DFT results

initially clean W(110) with 4.7 F atoms added per nm², recoil ejection of F from the surface, 0.85 nm² slab at 0 K, outermost F with 2 bonds to substrate W, launched at 5.708 eV along the outward normal, single run
functional: r2SCAN molecular dynamics
remark: may be off, as the trajectory didn't conserve energy well
restoring force on F at 7.31 fs: 2.93 eV/Å
restoring force on F at 15.82 fs: 2.63 eV/Å
restoring force on F at 24.42 fs: 1.84 eV/Å
restoring force on F at 37.1 fs: 1.09 eV/Å
restoring force on F at 52.54 fs: 0.60 eV/Å
restoring force on F at 67.38 fs: 0.36 eV/Å

a-Si3N4 slab terminated by NH2 (4.3 nm⁻²) and NH (4.3 nm⁻²), pentakis(dimethylamido)tantalum adsorbed, surface cell area 1.16 nm²
functional: r2SCAN+rVV10
remark: one patch of a glass that a learned potential made; the slab has a lower form
μ_cell(after adsorption) − μ_cell(before adsorption), positive for the positive end outward: 0.03 e Å
vibrational zero-point term in the adsorption energy: 0.03 eV
ΔS_ads^harm at 250 °C, 1 bar: -214 J/(mol K)

indium gallium zinc oxide (ZnInGaO4) (R3m), substitutional Au impurity at the In site, orientationally averaged, ordered configuration, 1×10²⁰ cm⁻³ defects in the +2 charge state, without scattering by free carriers
functional: HSE06 (partly with r2SCAN force constants) + T-matrix and Boltzmann transport
remark: the same calculation in r2SCAN missed its lab check on dopants that give free carriers; the defect's scattering is probably a little low; the change in the bonds probably reaches beyond the atoms calculated; the real, disordered material conducts heat much less well
200 K lattice thermal conductivity: 34.1 W/(m·K)
400 K lattice thermal conductivity: 15.5 W/(m·K)
600 K lattice thermal conductivity: 10.1 W/(m·K)

cadmium selenide (CdSe) (P63mc), 1/3[2-1-10](0001) slip, shuffle set
functional: r²SCAN
length of the slip vector, b: 4.340 angstrom

hafnium dioxide (HfO2) (Pca21), substitutional Mo impurity at the Hf site, using elemental reference phases for the atomic chemical potentials
functional: rev-vdW-DF2 with HSE06 band edges
remark: not checked against measurements
E_form (EF at midgap): 5.85 eV
favored charge state for the Fermi level at the gap center: 0.00 e

gas-phase reaction Ta(OtBu)5 + NH3 → Ta(NH2)(OtBu)4 + tBuOH
functional: ωB97M(2)//PBE0-D3(BJ)
remark: not checked against measurements; the saddle lies below the separated products; the barrier from the reactants' complex may be much higher
one-step activation enthalpy at 298 K relative to the separated reactants: 14.9 kJ mol⁻¹

OH-terminated amorphous Al2O3 (7.2 OH nm⁻²), reaction O-H* + MoOF4 → O-MoOF3* + HF at a full inhibitor layer of aniline (bound by aniline + OH* → C6H6N* + H2O; 4.5 per nm²), surface cell area 1.11 nm²
functional: r2SCAN+rVV10
remark: not checked against measurements; includes a rearrangement of the surface; one patch of a glass that a learned potential made; other bonds change too; the slab has a lower form
reaction energy including product desorption, relative to the separated reactants: -0.23 eV

tantalum monocarbide (TaC) (Fm-3m), Ti randomly substituted for Ta, 12.0 defects per 100 lattice sites, i.e. 24% of the Ta sublattice, static lattice, directionally averaged
functional: r2SCAN + Kubo-Greenwood on PBEsol geometries
remark: not checked against measurements
ρ0: 4.1 μΩ-cm
residual resistivity per unit defect concentration: 0.34 μΩ cm per % of sites

shorted thin-film capacitor of wurtzite-structured Al0.67Sc0.33N(0001) with Al-terminated CoAl(001) as top and bottom electrodes, 8-cation-plane alloy film, zigzag-chain minority-cation order, CsCl-type CoAl strained to match, abrupt contacts, single-domain state
functional: PBEsol with a finer k-mesh on r2SCAN+rVV10 geometries
remark: the same calculation in HSE06 missed its lab check; sensitive to spin
conduction-band offset from the electrode Fermi level (P away from the interface): 0.43 eV
Schottky barrier for electrons ΦBn (P toward the contact): 1.24 eV
hole Schottky barrier height with polarization pointing away from the interface: 2.46 eV
EF − EV at the interface that the polarisation points towards: 1.66 eV

amorphous In-Ga-Zn oxide (In:Ga:Zn = 1:2:1), O atom (bonded to 1 In, 1 Ga and 1 Zn; 3.43 Å from the defect) at an O vacancy holding one H (charge -1; as H on metal; the missing O was bonded to 2 In and 1 Ga; nearest metals Ga at 1.6 Å, In at 1.9 Å, In at 2.3 Å, In at 3.2 Å and Zn at 3.3 Å)
functional: LAK on r2SCAN geometries
remark: such values missed their lab check; a learned potential made the glass; metals trap two of the electrons, and in HSE06 such forms are almost never as stable as charge +1
electric quadrupole coupling constant C_Q of the O-17 nucleus: 4.83 MHz

amorphous indium gallium zinc oxide with an atomic ratio of In:Ga:Zn = 3:1:1, O atom (bonded to 3 In and 1 Ga at 1.85 to 2.30 Å), sample 2, generated by quenching, no defect introduced
functional: LAK on r2SCAN geometries
remark: such values missed their lab check; a learned potential made the glass
electric quadrupole coupling constant C_Q of the O-17 nucleus: 3.01 MHz

amorphous In-Ga oxide (In:Ga = 1:5), Ga atom (neighbours O at 1.90, 1.91, 1.99, 2.00 and 2.07 Å; nearest metal Ga at 3.05 Å; 4.89 Å from the defect) at an O vacancy (charge +1; the missing O was bonded to 3 Ga; nearest metals Ga at 1.2 Å, Ga at 1.8 Å, Ga at 3.3 Å, Ga at 3.6 Å and Ga at 3.6 Å)
functional: r²SCAN
remark: a learned potential made the glass; this form is never the stable one in HSE06
s-like net spin within the atom's PAW radius: 0.005 electrons
p component of the local spin magnetization in the PAW sphere: 0.003 electrons
atomic d spin population ρd within the PAW radius: 0.000 electrons